Computed values

HSE06 predicts that ZrPdGe (P-62m) has a theoretical VBM–CBM gap of 0.00 eV.